Computed values

[DD-RSH-CAM] Ge4Se3S [P-1], interstitial Pd, an ordered alloy: nearest-neighbour Pd–S distance, charge state +2 = 2.36 Å, nearest-neighbour Pd–Ge distance, charge state +1 = 2.36 Å, nearest-neighbour Pd–S distance, charge state 0 = 2.30 Å